We ran DFT (r2SCAN) on V_O+NH near the interface of amorphous Al2O3 on amorphous In3GaZn2O8 (0.4 Å into the a-In3GaZn2O8 from interface 1) (remark: one site in one model; a lower structure may be missing; its depth differs with its charge; not checked against measurements) and found that its binding energy (positive if bound) relative to a free NH radical, charge +2 before and after is 1.86 eV.
We ran DFT (r2SCAN) on V_O+NH near the interface of amorphous La2O3 on amorphous SiO2 (1.8 Å into the a-La2O3 from interface 1) (remark: one site in one model; a lower electronic state wasn't relaxed; the passivant doesn't stay bonded at the defect; its depth differs with its charge; not checked against measurements) and found that its energy gained on binding a free NH radical with the Fermi level at the bottom of the amorphous La2O3 conduction band is 7.69 eV.
We ran hybrid DFT (HSE06) on V_O+NH near the interface of amorphous SiO2 on amorphous InGaZnO4 (0.3 Å into the a-SiO2 from interface 1) (remark: one site in one model; not checked against measurements) and found that its binding energy (positive if bound) relative to a free NH radical, charge 0 before and after is 5.91 eV.
We ran DFT (r2SCAN) on V_O+NH near the interface of amorphous HfO2 on amorphous SiO2 (1.2 Å into the a-HfO2 from interface 1) (remark: one site in one model; a nearby site is lower; a lower state of another sort isn't counted; a lower structure may be missing; the passivant doesn't stay bonded at the defect; includes a wider rearrangement of the stack; an unsure charge correction; its depth differs with its charge; not checked against measurements) and found that its energy gain upon attaching a gas-phase NH radical (EF − E_VBM = 0 in amorphous HfO2) is 7.91 eV.
We ran hybrid DFT (HSE06) on an O vacancy with added NH near the interface of orthorhombic Hf0.5Zr0.5O2(100) on amorphous SiO2 (0.3 Å into the orthorhombic Hf0.5Zr0.5O2 from interface 1) (remark: one site in one model; not checked against measurements) and found that its binding energy (positive if bound) relative to a free NH radical, charge +1 before and after is 4.28 eV, its binding energy (positive if bound) relative to a free NH radical, charge 0 before and after is 6.24 eV, its binding energy (positive if bound) relative to a free NH radical, charge -1 before and after is 5.85 eV, its binding energy (positive if bound) relative to a free NH radical (Fermi level at mid-gap of orthorhombic Hf0.5Zr0.5O2) is 4.09 eV and its binding energy (positive if bound) relative to a free NH radical (Fermi level at the CBM of orthorhombic Hf0.5Zr0.5O2) is 5.33 eV.
When an O vacancy with added NH near the interface of SiO2 on the polar faces of 4H-SiC (model 3) (in a-SiO2 0.8 Å from interface 1, the Si-face 4H-SiC(0001)/a-SiO2 interface) is calculated with DFT (r2SCAN) (remark: one site in one model; the passivant doesn't stay bonded at the defect; includes a wider rearrangement of the stack; its rebonding leaves an atom further out short of a bond; not checked against measurements), the binding energy (positive if bound) relative to a free NH radical, charge +2 before and after is 4.89 eV.
When an O vacancy with added NH near the interface of orthorhombic Hf0.5Zr0.5O2(100) on amorphous Al2O3 (0.0 Å into the amorphous Al2O3 from interface 1) is calculated with HISS (remark: one site in one model; a lower structure may be missing; the passivant doesn't stay bonded at the defect; not checked against measurements), the binding energy (positive if bound) relative to a free NH radical, charge +2 before and after is 1.56 eV and the binding energy (positive if bound) relative to a free NH radical (Fermi level at the VBM of orthorhombic Hf0.5Zr0.5O2) is 5.94 eV.